Simulation summary

compound & symmetry & system & theory & remark & result \\
\hline
trimanganese dinitride (Mn$_{3}$N$_{2}$) & P4/mmm, #123 & substitutional Cu impurity at the Mn site (Cu$_{Mn}$) (5-fold site), sublattice concentration 1/24 & r²SCAN+rVV10 & - & density of states within about 0.4 eV of the Fermi level 0.297 states/eV per atom; spin polarisation near the Fermi level 3.99 %; net spin moment of the cell 4.671 μB; largest spin moment on one atom 3.545 μB \\
9R-barium ruthenium trioxide & R$\bar{3}$m, #166 & - & TM & - & density of states within about 0.4 eV of the Fermi level 0.606 states/eV per atom \\
TiAgZn$_{6}$ & P4/mmm, #123 & substitutional Zr impurity at the Ti site (Zr$_{Ti}$), sublattice concentration 1/4 & hybrid DFT (HSE06) & - & density of states within about 0.4 eV of the Fermi level 0.278 states/eV per atom \\
Nb$_{3}$Si$_{2}$ & P4/mbm, #127 & substitutional Sr impurity at the Nb site (Sr$_{Nb}$) (6-fold site), sublattice concentration 1/18 & hybrid DFT (HSE06) & - & density of states within about 0.4 eV of the Fermi level 0.386 states/eV per atom \\
Nb$_{2}$CSe$_{2}$ & - & substitutional N impurity at the C site (N$_{C}$) in a sheet, sublattice concentration 1/9 & hybrid DFT (HSE06) & doubtful: the cells may differ in a second way, such as a distortion that only some of them made, so their differences needn't come from the stated change & density of states within about 0.4 eV of the Fermi level 0.156 states/eV per atom \\
FeNi9Zn2 & P4/mmm & neutral Ni vacancy (site 1 of 4), 48-atom cell & DFT-PBEsol & - & density of states within about 0.4 eV of the Fermi level 1.067 states/eV per atom; spin polarisation near the Fermi level -33.47 %; net spin moment of the cell 24.48 μB; largest spin moment on one atom 2.710 μB \\
La2PdAs & Cmcm & - & SOGGA & - & density of states within about 0.4 eV of the Fermi level 0.598 states/eV per atom \\
Al$_{5}$Si & P31m, #157 & substitutional Sb impurity at the Si site (Sb$_{Si}$), sublattice concentration 1/12 & PBEsol+D3(BJ) & - & density of states within about 0.4 eV of the Fermi level 0.432 states/eV per atom \\
SrCaRu2O6 & Amm2 & H substituting for O (site 2 of 4), 1 in 18 & r²SCAN+rVV10 & - & density of states within about 0.4 eV of the Fermi level 0.647 states/eV per atom \\
SrFe2P4 & I4/mmm & - & N12 & - & density of states within about 0.4 eV of the Fermi level 0.574 states/eV per atom \\
Zn7Al & Fm-3m & - & HISS & - & density of states within about 0.4 eV of the Fermi level 0.263 states/eV per atom \\
VTa$_{3}$NbC$_{5}$ & R3m, #160 & neutral missing Ta atom (Va$_{Ta}$) (site 2 of 3), simulation box of 40 atoms & hybrid DFT (HSE06) & - & density of states within about 0.4 eV of the Fermi level 0.252 states/eV per atom \\
Ta$_{2}$WMoN$_{4}$ & P2/m, #10 & - & hybrid DFT (HSE06) & - & density of states within about 0.4 eV of the Fermi level 0.318 states/eV per atom \\
Sr$_{5}$Pb$_{3}$F & Fmmm, #69 & substitutional As impurity at the Pb site (As$_{Pb}$) (9-fold site), sublattice concentration 1/12 & hybrid DFT (HSE06) & - & density of states within about 0.4 eV of the Fermi level 0.432 states/eV per atom \\
Mg$_{3}$ZnAl$_{3}$ & P6$_{3}$/m, #176 & - & AM05 & doubtful & density of states within about 0.4 eV of the Fermi level 0.365 states/eV per atom \\
Ti2ZrMoS8 & C2/m & - & r²SCAN+rVV10 & - & density of states within about 0.4 eV of the Fermi level 0.292 states/eV per atom; spin polarisation near the Fermi level 71.87 %; largest spin moment on one atom 1.322 μB \\
Hf$_{3}$NbMo$_{2}$N$_{6}$ & R3, #146 & substitutional W impurity at the Hf site (W$_{Hf}$) (site 3 of 3), sublattice concentration 1/12 & AM05 & - & density of states within about 0.4 eV of the Fermi level 0.275 states/eV per atom \\
Ba2InGa3Ge4 & P-4m2 & - & DFT (r2SCAN) & - & density of states within about 0.4 eV of the Fermi level 0.323 states/eV per atom \\
CoFe & P4mm, #99 & substitutional Cu impurity at the Co site (Cu$_{Co}$) (site 3 of 4), sublattice concentration 1/16 & v2-sregTM & - & density of states within about 0.4 eV of the Fermi level 0.631 states/eV per atom; spin polarisation near the Fermi level -53.38 %; net spin moment of the cell 69.84 μB; largest spin moment on one atom 2.781 μB \\
TiV7 & R-3m & - & DFT (r2SCAN) & - & density of states within about 0.4 eV of the Fermi level 1.640 states/eV per atom \\
CaSc2Pt3 & P4/mmm & Ni substituting for Pt (14-fold site), 1 in 12 & WC & - & density of states within about 0.4 eV of the Fermi level 0.521 states/eV per atom \\
W$_{13}$Cr$_{3}$ & Amm2, #38 & substitutional Ti impurity at the W site (Ti$_{W}$) (site 2 of 7), sublattice concentration 1/26 & DFT-PBEsol & - & density of states within about 0.4 eV of the Fermi level 0.551 states/eV per atom \\
famatinite Cu$_{3}$SbS$_{4}$ & - & substitutional Ni impurity at the Cu site (Ni$_{Cu}$) (site 1 of 2), sublattice concentration 1/12 & DFT-PBEsol & - & density of states within about 0.4 eV of the Fermi level 0.396 states/eV per atom \\
TaCrAlC & P-6m2 & neutral Al interstitial, 32-atom cell & DFT (r2SCAN) & - & density of states within about 0.4 eV of the Fermi level 0.445 states/eV per atom; spin polarisation near the Fermi level 14.14 %; largest spin moment on one atom 1.931 μB \\